Calculated properties

With transition-state theory on r2SCAN+rVV10, we obtain for tetrakis(dimethylamido)hafnium adsorbed on a full inhibitor layer of pyrrole (bound by pyrrole + OH* → C4H4N* + H2O; 3.3 per nm²), less one molecule per cell, on amorphous HfO2 film surface with an areal OH density of 6.7/nm² (1.19 nm² cell, gas at 10 Pa) (remark: not checked against measurements; one patch of a glass that a learned potential made; with estimated vibrations) a log10 of the equilibrium fractional coverage by the intact molecule, ignoring reactions (250 °C) of -4.6.

With transition-state theory on optB88-vdW//r2SCAN+rVV10, we obtain for butylsilane adsorbed on a-Si3N4 with an areal density of 4.3 per nm² for NH2 and 4.3 per nm² for NH (1.16 nm² cell, gas at 10 Pa) (remark: not checked against measurements; one patch of a glass that a learned potential made; the slab has a lower form) a log10 of the equilibrium fractional coverage by the intact molecule, ignoring reactions (250 °C) of -6.3.

Calculations on tetrakis(dimethylamido)molybdenum adsorbed on a full inhibitor layer of aniline (bound by aniline → C6H6N* + ½ H2; 2.6 per nm²) on bare Mo(110) (1.54 nm² cell, gas at 10 Pa) with transition-state theory on optB88-vdW//r2SCAN+rVV10 (remark: not checked against measurements; with estimated vibrations) yield a log10 of the equilibrium fractional coverage by the intact molecule, ignoring reactions (250 °C) of -6.9.

Calculations on MoCl5 adsorbed on a full inhibitor layer of 1-hexyne (bound by BuCCH → C6H9* + ½ H2; 5.4 per nm²) on clean tungsten (110) surface (1.48 nm² cell, gas at 10 Pa) with transition-state theory on r2SCAN+rVV10 (remark: not checked against measurements; the adsorbed precursor is ionized, so this holds only at about one per cell; with estimated vibrations) yield a log10 of the equilibrium fractional coverage by the intact molecule, ignoring reactions (400 °C) of -4.7.

Calculations on Si2Cl6 adsorbed on a full inhibitor layer of (dimethylamino)trimethylsilane (bound by SiMe3(NMe2) + H* → SiC3H9* + C2H7N; 2.8 per nm²), less one molecule per cell, on amorphous SiO2 with 4.1 OH per nm² (1.45 nm² cell, gas at 10 Pa) with transition-state theory on optB88-vdW//r2SCAN+rVV10 (remark: not checked against measurements; one patch of a glass that a learned potential made; the slab has a lower form; with estimated vibrations) yield a log10 of the equilibrium fractional coverage by the intact molecule, ignoring reactions (400 °C) of -7.8.

Calculations on 2,2,6,6-tetramethyl-3,5-heptanedione (enol) adsorbed on amorphous Al2O3 film surface with an areal OH density of 7.2/nm² (2.22 nm² cell, gas at 10 Pa) with transition-state theory on r2SCAN+rVV10 (remark: not checked against measurements; one patch of a glass that a learned potential made; the slab has a lower form) yield a log10 of the equilibrium fractional coverage by the intact molecule, ignoring reactions (250 °C) of -1.7.

With transition-state theory on r2SCAN+rVV10, we obtain for HfCl4 adsorbed on a full inhibitor layer of thiophene (bound by thiophene → C4H4S*; 2.5 per nm²) on clean ruthenium (0001) surface (1.57 nm² cell, gas at 10 Pa) (remark: not checked against measurements; with estimated vibrations) a log10 of the equilibrium fractional coverage by the intact molecule, ignoring reactions (250 °C) of -3.0.

With transition-state theory on ωB97M-V//r2SCAN+rVV10, we obtain for H2O adsorbed on a full inhibitor layer of acetylacetone (enol) (bound by Hacac + OH* → C5H7O2* + H2O; 3.1 per nm²) on amorphous Ta2O5 with 4.7 OH per nm² (1.27 nm² cell, gas at 10 Pa) (remark: r2SCAN+rVV10 missed its lab check on layers' densities and losses; one patch of a glass that a learned potential made; the slab has a lower form) a log10 of the equilibrium fractional coverage by the intact molecule, ignoring reactions (250 °C) of -6.7.

With transition-state theory on optB88-vdW//r2SCAN+rVV10, we obtain for (dimethylamino)trimethylsilane adsorbed on Si(100)-(2×1) with two H per dimer, one on each dimer atom (1.18 nm² cell, gas at 10 Pa) (remark: not checked against measurements) a log10 of the equilibrium fractional coverage by the intact molecule, ignoring reactions (250 °C) of -7.7.

With transition-state theory on r2SCAN+rVV10, we obtain for MoOCl4 adsorbed on 4H-SiC(0001) surface with one OH group bonded to each topmost Si (0.98 nm² cell, gas at 10 Pa) (remark: not checked against measurements; an electron probably moves on adsorption; on the hexagonally stacked one of this polytype's two terraces) a log10 of the equilibrium fractional coverage by the intact molecule, ignoring reactions (250 °C) of -8.0.

With transition-state theory on optB88-vdW//r2SCAN+rVV10, we obtain for bis(cyclopentadienyl)cobalt adsorbed on a full inhibitor layer of acetylacetone (enol) (bound by Hacac → C5H7O2* + ½ H2; 2.7 per nm²), less one molecule per cell, on clean copper (111) surface (1.48 nm² cell, gas at 10 Pa) (remark: not checked against measurements; with estimated vibrations) a log10 of the equilibrium fractional coverage by the intact molecule, ignoring reactions (250 °C) of -1.4.

With transition-state theory on rev-vdW-DF2//r2SCAN+rVV10, we obtain for 1-hexene adsorbed on bare TiN(100) (1.16 nm² cell, gas at 10 Pa) (remark: not checked against measurements; crowded by its periodic images) a log10 of the equilibrium fractional coverage by the intact molecule, ignoring reactions (250 °C) of -7.3.

With transition-state theory on r2SCAN+rVV10, we obtain for bis(cyclopentadienyl)dimethylhafnium adsorbed on Cu2O(100) with 5.6 bridging OH/nm² (model of native copper oxide) (1.43 nm² cell, gas at 10 Pa) (remark: not checked against measurements) a log10 of the equilibrium fractional coverage by the intact molecule, ignoring reactions (250 °C) of -5.0.

With transition-state theory on rev-vdW-DF2//r2SCAN+rVV10, we obtain for HfCl4 adsorbed on a full inhibitor layer of ethanol (bound by EtOH + OH* → C2H5O* + H2O; 4.5 per nm²), less one molecule per cell, on hydroxylated m-ZrO2(-111) slab carrying 4.5 bridging OH per nm² (1.33 nm² cell, gas at 10 Pa) (remark: not checked against measurements; with estimated vibrations) a log10 of the equilibrium fractional coverage by the intact molecule, ignoring reactions (250 °C) of 0.0.

Calculations on MoO2Cl2 adsorbed on bare (001) face of TiSi2 in the C54 structure (Strukturbericht notation) (1.57 nm² cell, gas at 10 Pa) with transition-state theory on rev-vdW-DF2//r2SCAN+rVV10 (remark: not checked against measurements; the slab has a lower form) yield a log10 of the equilibrium fractional coverage by the intact molecule, ignoring reactions (250 °C) of 0.0.